Calculations on the reaction MoF5(NiPr2)(g) → MoF5(g) + NiPr2(g) with B2GP-PLYP-D3(BJ)//ωB97X-D3(BJ) (remark: not checked against measurements) yield a bond dissociation energy (BDE) at 0 K of 2.39 eV. Calculations on gaseous MoH(CO)4 (name: tetracarbonylhydridomolybdenum) with binary-encounter-Bethe (BEB) theory on G0W0 levels//ωB97X-D3(BJ) (remark: not checked against measurements) yield a total electron-impact ionization cross section at 50 eV of 17.1 Å², a total electron-impact ionization cross section at 70 eV of 18.6 Å², a total electron-impact ionization cross section at 100 eV of 18.6 Å², a total electron-impact ionization cross section at 200 eV of 15.4 Å², a total electron-impact ionization cross section at 500 eV of 9.42 Å² and a total electron-impact ionization cross section at 1000 eV of 5.81 Å². Calculations on an O atom (bonded to 2 In and 2 Zn; to 1 In and 2 Zn without the defect; 3.69 Å from the defect) at interstitial H (charge +1; as a hydroxyl; nearest metals In at 2.6 Å, Zn at 2.6 Å, In at 2.6 Å, In at 2.7 Å and In at 3.2 Å) in amorphous oxide of In and Zn in the atomic ratio 1:1 with LAK on r2SCAN geometries (remark: such values missed their lab check; a learned potential made the glass) yield a ¹⁷O quadrupole coupling constant (C_Q) of -2.15 MHz. With optB88-vdW//rev-vdW-DF2, we obtain for the reaction W((CH3)3CN)2(N(CH3)2)2(g) → W(s) + 2 CH3C(CH2)CH3(g) + 4 HCN(g) + 5 H2(g) (remark: this method missed its lab check, putting depositions too far uphill) an E_elec(products) − E_elec(reactants) of 9.24 eV, a reaction free energy at 200 °C with each gas at 1 bar of 0.88 eV, a reaction free energy at 300 °C with each gas at 1 bar of -0.55 eV and a reaction free energy at 400 °C with each gas at 1 bar of -1.99 eV. Calculations on the surface reaction H2(ad) → 2 H(ad) on Mo(321) with coadsorbed (CH3)3CN (3.0 nm⁻²) (lateral cell area: 1.67 nm²) with r2SCAN+rVV10//rev-vdW-DF2 (remark: the same calculation in rev-vdW-DF2 missed its lab check on clean surfaces' barriers; the layer has a lower arrangement that the search missed; the layer rearranges into a higher form than its reference, and a lower one may exist; the search may have missed a lower arrangement of the layer; the clean surface's cell may differ in width; the top lies below the separated reactants or products) yield a transition-state energy relative to that on the clean surface, both referenced to the gas phase of 0.27 eV. Calculations on the reaction Pt(acac)2(g) + 3/4 CH3CH(CH3)OH(g) → Pt(s) + 7/4 Hacac(g) + 3/4 CH3C(CH3)O(g) + 3/8 C2H4(g) + 1/2 CO(g) (Hacac: acetylacetone (enol), acac: acetylacetonate) with RPBE//rev-vdW-DF2 (remark: this method missed its lab check, putting depositions too far uphill) yield an E_elec(products) − E_elec(reactants) of -0.35 eV, a reaction free energy at 200 °C with each gas at 1 bar of -1.95 eV, a reaction free energy at 300 °C with each gas at 1 bar of -2.24 eV and a reaction free energy at 400 °C with each gas at 1 bar of -2.53 eV. Calculations on an In atom (bonded to 5 O; to 6 O without the defect; 2.27 Å from the defect) at an O vacancy (charge +2; the missing O was bonded to 2 In, 1 Ga and 1 Zn; nearest metals In at 2.3 Å, Zn at 2.5 Å, Ga at 2.8 Å, In at 2.8 Å and Ga at 3.0 Å) in a-InGaZnO (In:Ga:Zn = 1:1:2) with r2SCAN meta-GGA (remark: such values missed their lab check, which had only other elements; a learned potential made the glass) yield a C_Q(¹¹⁵In) of 213 MHz and an EFG asymmetry parameter η of 0.66. Calculations on the gas-phase conversion of RuHF4 to RuH2F3 via protonolysis by H2 with release of HF with r2SCAN-D4//ωB97X-D3(BJ) (remark: the same calculation in ωB97M-V missed its lab check on activation energies; a lower saddle may exist; one step's saddle wasn't found in DFT) yield a ΔH≠ at T = 298 K, quartet spin surface, step 1 of 2, relative to separated reactants of 143.5 kJ mol⁻¹.